Calculated properties

formula; space group; system; functional; result
VSn; P6/mmm; -; PBEsol+DMFT; "max. long-lived d moment (PM state) 0.490 Bohr magnetons; max. instantaneous d moment 1.977 Bohr magnetons; m*/m_band 1.558"
Fe-Co-Al compound FeCoAl₂; -; film with its surfaces parallel to the (110) planes, thickness: approx. 8 Å; PBEsol+DMFT; "max. long-lived d moment (PM state) 1.547 Bohr magnetons; max. instantaneous d moment 2.107 Bohr magnetons; m*/m_band 2.467"
In2S3; R-3c; Pd substituting for In, 25% Pd; PBEsol+DMFT; "max. long-lived d moment (PM state) 0.128 Bohr magnetons; max. instantaneous d moment 0.929 Bohr magnetons"
Mn₂ZrGe₂ (manganese zirconium germanide); I4/mmm; (100)-oriented surface, thickness t = 5.6 Å; PBEsol+DMFT; "max. long-lived d moment (PM state) 3.580 Bohr magnetons; max. instantaneous d moment 3.712 Bohr magnetons"
ZrFe5Ga7; Cm; neutral Zr-on-Fe antisite (next to 4 Fe and 6 Ga), 26-atom cell; PBEsol+DMFT; "max. long-lived d moment (PM state) 1.413 Bohr magnetons; max. instantaneous d moment 2.136 Bohr magnetons"
MnIr8; I4/mmm; Fe substituting for Ir (next to 10 Ir and 2 Mn), 1 in 24; PBEsol+DMFT; "max. long-lived d moment (PM state) 1.217 Bohr magnetons; max. instantaneous d moment 2.391 Bohr magnetons"
Hf-Ti-Mn compound HfTiMn₄; F-43m; neutral Hf-on-Ti antisite (HfTi), 24 atoms per supercell; PBEsol+DMFT; "max. long-lived d moment (PM state) 0.849 Bohr magnetons; max. instantaneous d moment 2.206 Bohr magnetons"
MgV₂O₄ (magnesium vanadium oxide); I4₁/amd; vanadium-site Ru (Ru_V), 1 out of 8; PBEsol+DMFT; "max. long-lived d moment (PM state) 1.874 Bohr magnetons; max. instantaneous d moment 2.123 Bohr magnetons"